Mo at infinite dilution in B12Y (Fm-3m) was studied in r2SCAN (remark: it replaces Y), where its solution energy at the solubility limit equals 2.59 eV, its misfit volume ΔV equals -5.2 Å³ per solute atom and its strongest solute–vacancy binding energy among neighboring sites equals 0.83 eV.

Cu at infinite dilution in Ag2InMg (Fm-3m) was studied in r2SCAN (remark: it replaces Ag), where its solution energy at the solubility limit equals 0.21 eV and its misfit volume ΔV equals -5.9 Å³ per solute atom.

Within r2SCAN, Ni at infinite dilution in N2ScZr (P4/mmm) (remark: it replaces Sc) is found to have a solution energy at the solubility limit of 1.40 eV, a misfit volume ΔV of -2.8 Å³ per solute atom and a magnetic moment m of the solute of 1.5 μB.

Sn at infinite dilution in ε-NTi2 (P42/mnm) was studied in r2SCAN (remark: it replaces Ti), where its solution energy at the solubility limit equals 4.40 eV and its misfit volume ΔV equals 6.3 Å³ per solute atom.

Pt at infinite dilution in CoRu3 (P-6m2) was studied in r2SCAN (remark: it replaces Co), where its solution energy at the solubility limit equals -0.17 eV, its misfit volume ΔV equals 4.7 Å³ per solute atom and its magnetic moment m of the solute equals 0.1 μB.

Au at infinite dilution in Ni4Sn2Sr (I4/mcm) was studied in r2SCAN (remark: it replaces Ni), where its solution energy at the solubility limit equals 0.93 eV and its misfit volume ΔV equals 9.7 Å³ per solute atom.

A dilute Cu solute in Nb2B3 (Cmcm) was studied in r2SCAN (remark: it replaces B), where its solution energy at the solubility limit equals 1.09 eV and its misfit volume ΔV equals 7.7 Å³ per solute atom.

Si at infinite dilution in B2 FeRh was studied in r2SCAN (remark: it replaces Fe), where its solution energy at the solubility limit equals 0.16 eV and its misfit volume ΔV equals -2.6 Å³ per solute atom.

A dilute Fe solute in tetragonal Mo5Si3 (I4/mcm) was studied in r2SCAN (remark: it replaces Mo), where its solution energy at the solubility limit equals 0.26 eV, its misfit volume ΔV equals -3.6 Å³ per solute atom and its magnetic moment m of the solute equals 2.5 μB.

Within r2SCAN, Si at infinite dilution in Ga4Sn3Sr11 (Fm-3m) (remark: it replaces Sr) is found to have a solution energy at the solubility limit of -0.29 eV and a misfit volume ΔV of -55.8 Å³ per solute atom.

Nb at infinite dilution in MnP-type GePd was studied in r2SCAN (remark: it replaces Pd), where its solution energy at the solubility limit equals 0.94 eV and its misfit volume ΔV equals 3.7 Å³ per solute atom.

Within r2SCAN, Cu at infinite dilution in N5Ta4 (I4/m) (remark: it replaces Ta) is found to have a solution energy at the solubility limit of 1.61 eV and a misfit volume ΔV of 0.2 Å³ per solute atom.

Cu at infinite dilution in ordered Hf0.75Ti0.25N (Pm-3m) was studied in r2SCAN (remark: it replaces Ti), where its solution energy at the solubility limit equals 0.98 eV and its misfit volume ΔV equals 0.5 Å³ per solute atom.

Ni at infinite dilution in B20 FeGe was studied in r2SCAN (remark: it replaces Fe), where its solution energy at the solubility limit equals 0.04 eV and its misfit volume ΔV equals -1.8 Å³ per solute atom.

A dilute Y solute in Cu3AsS4 (P-43m) was studied in r2SCAN (remark: it replaces As), where its solution energy at the solubility limit equals 0.87 eV and its misfit volume ΔV equals 13.6 Å³ per solute atom.

Within r2SCAN, Ca at infinite dilution in NbP (I41md) (remark: it replaces Nb) is found to have a solution energy at the solubility limit of 2.97 eV and a misfit volume ΔV of 11.1 Å³ per solute atom.